First-principles data

triclinic MnC18N5H16O4 in P-1, uniaxially strained by +4.5% along [001], zero transverse strain by r2SCAN+rVV10 (remark: doubtful) → effective mass of electrons 3.01 m0